manganese chromium gallium oxide (MnCrGaO4) [Imma, no. 74]
functional: PBE+U
largest spin moment on one atom: 4.520 μB